Simulation summary

1. HfSeH2 in Pmn21: PBEsol softest optical mode frequency at q = 0 (negative if unstable) 101.1 1/cm
2. Rb2LiYF6 in Fm-3m: PBEsol softest optical mode frequency at q = 0 (negative if unstable) 61.95 1/cm
3. Ba2In in I4/mcm: PET-MAD-S 1.6 (machine-learned potential) softest optical mode frequency at q = 0 (negative if unstable) -58.62 1/cm
4. tetragonal YAu2Si2 in No. 139: LDA softest optical mode frequency at q = 0 (negative if unstable) 55.62 1/cm